- YPd₂Bi intermetallic (space group Fm3̄m, cubic): r2SCAN+rVV10 density 10.52 g/cm³, energy above competing phases 95 meV/atom, cohesive energy 4.72 eV/atom, states at Fermi level 0.27 per eV per atom
- strontium hafnium sulfide (SrHf₃S₆) (space group C2/m, monoclinic): r2SCAN meta-GGA density 5.61 g/cm³, energy above competing phases -7 meV/atom, cohesive energy 5.81 eV/atom, states at Fermi level 0.34 per eV per atom